First-principles data

[the study of doping limits (r2SCAN+rVV10, against HSE06's band edges)] hexagonal KCuTe in P63/mmc, hexagonal: E_pin(p-type) − E_VBM = -1.38 eV, n-type pinning energy below the CBM = 1.29 eV
[the study of doping limits (r2SCAN+rVV10, against HSE06's band edges)] trigonal CaZn2As2 in P-3m1, trigonal: E_pin(p-type) − E_VBM = -1.09 eV, n-type pinning energy below the CBM = 0.29 eV
[the study of doping limits (r2SCAN+rVV10, against HSE06's band edges)] monoclinic CaBeZnAs2 in P2/m, monoclinic: E_pin(p-type) − E_VBM = -1.10 eV, n-type pinning energy below the CBM = 0.11 eV
[the study of doping limits (r2SCAN, against HSE06's band edges)] 2H-SiC in P63mc: E_pin(p-type) − E_VBM = -0.64 eV, n-type pinning energy below the CBM = -1.16 eV
[the study of doping limits (r2SCAN, against HSE06's band edges)] hexagonal Ba3AlN3 in P63/m, hexagonal: E_pin(p-type) − E_VBM = 0.34 eV, n-type pinning energy below the CBM = -1.13 eV
[the study of doping limits (r2SCAN, against HSE06's band edges)] NaCl-type thallium(I) iodide: E_pin(p-type) − E_VBM = -0.52 eV, n-type pinning energy below the CBM = 0.63 eV, lower of the two doping limits, each measured into the gap from its band edge = -0.52 eV
[the study of doping limits (r2SCAN+rVV10, against HSE06's band edges)] cubic Li3TaTe4 in P-43m, cubic: E_pin(p-type) − E_VBM = 0.55 eV, n-type pinning energy below the CBM = 0.49 eV, lower of the two doping limits, each measured into the gap from its band edge = 0.49 eV
[the study of doping limits (r2SCAN+rVV10, against HSE06's band edges)] orthorhombic SrSc2Se4 in Cmcm, orthorhombic: E_pin(p-type) − E_VBM = -0.27 eV, n-type pinning energy below the CBM = -0.75 eV
[the study of doping limits (r2SCAN, against HSE06's band edges)] orthorhombic ordered In0.25Ga0.75N in Pmn21, orthorhombic: E_pin(p-type) − E_VBM = 0.07 eV, n-type pinning energy below the CBM = -1.41 eV, max(n-type doping limit below CBM, p-type doping limit above VBM) = 0.07 eV